F at a subsurface interstitial site of Si-terminated ZrSi$_2$(021), axes c < a < b, the most weakly bound atom of an adsorbed layer of 9.8 F atoms/nm² (6 per cell), with the others left on the surface, most stable site up to 2.58 Å deep | rev-vdW-DF2 (remark: this method missed its lab check on pure metals; metastable, as a structure with a displaced host atom lies lower) | energy referenced to fluorine adsorbed on the surface: 2.76 eV